Simulation summary

crystal & symmetry & case & theory & result \\
\hline
TiNi$_2$Al$_5$ & I4/mmm & - & rVV10 & calculated energy band gap 0.00 eV \\
BaSr$_3$O$_4$ & Pm$\bar{3}$m & phosphorus atom occupying an oxygen lattice site (PO) (next to 6 Sr), 1/16 substitution & AM05 & total spin magnetic moment of the cell 0.998 μ_B \\